Calculated properties

[r2SCAN] O7RbSbZn4 (No. 186): energy of formation = -1.7 eV/atom
[r2SCAN] Cu6Ga5Zr3 (No. 71): energy of formation = -0.4 eV/atom
[r²SCAN+rVV10] KLuTe2 (No. 166): energy of formation = -1.6 eV/atom
[r²SCAN+rVV10] Mg3MnSe4 (No. 31): energy of formation = -1.3 eV/atom
[r2SCAN] NiRh4Ru (No. 47): energy of formation = 0.0 eV/atom
[r²SCAN+rVV10] CsSeTeTl2 (No. 11): energy of formation = -0.7 eV/atom
[r2SCAN] ε-zinc hydroxide: energy of formation = -1.3 eV/atom; vs experiment: formation enthalpy = -642 kJ/mol (298 K)
[r2SCAN] LuNaO8Se2 (No. 12): energy of formation = -1.6 eV/atom
[r2SCAN] Mg16SnZn12 (No. 8): energy of formation = -0.1 eV/atom
[r2SCAN] Ag2IrLa4Pt (No. 10): energy of formation = -0.6 eV/atom
[r²SCAN+rVV10] KEuBr3 (Cmcm): energy of formation = -2.2 eV/atom
[r2SCAN] AuHfIrSc (No. 99): energy of formation = -0.8 eV/atom
[r2SCAN] B2Cs3O6Y (No. 164): energy of formation = -2.6 eV/atom
[r²SCAN+U] Ba2FeO6W (No. 166): energy of formation = -2.6 eV/atom
[r2SCAN] AlSi7Ti4 (No. 119): energy of formation = -0.6 eV/atom
[r²SCAN+rVV10] Cl4GdH2Nd (No. 187): energy of formation = -2.1 eV/atom
[r²SCAN+rVV10] Bi2Si2Y5 (No. 64): energy of formation = -1.0 eV/atom
[r2SCAN] CCaIrRh2 (No. 123): energy of formation = -0.2 eV/atom
[r2SCAN] Ag4Ba3Mg7 (No. 12): energy of formation = -0.2 eV/atom
[r2SCAN] Ca2Ni4Ge3Sb (P-4m2): energy of formation = -0.5 eV/atom
[r²SCAN+rVV10] F7KSb2 (No. 14): energy of formation = -2.7 eV/atom
[r2SCAN] Cu2NaTe2 (No. 164): energy of formation = -0.4 eV/atom
[r²SCAN+rVV10] Ag2CaCl8Tl (No. 10): energy of formation = -1.2 eV/atom
[r²SCAN+U] Ba2Cu3ErO6 (No. 123): energy of formation = -2.2 eV/atom
[r²SCAN+rVV10] C22H17N (C2): energy of formation = 0.0 eV/atom
[r2SCAN] Ag3CuF6 (No. 14): energy of formation = -1.4 eV/atom
[r2SCAN] Nb3Pd2Ru3 (No. 47): energy of formation = -0.2 eV/atom
[r2SCAN] Mg2InNbN4 (Pmn21): energy of formation = -0.9 eV/atom
[r²SCAN+rVV10] CsRb4H5 (Immm): energy of formation = -0.3 eV/atom
[r2SCAN] N3PaZr (No. 12): energy of formation = -1.8 eV/atom
[r2SCAN] CuYZr2 (No. 71): energy of formation = 0.0 eV/atom
[r2SCAN] NaLiLa2S4 (Imma): energy of formation = -2.1 eV/atom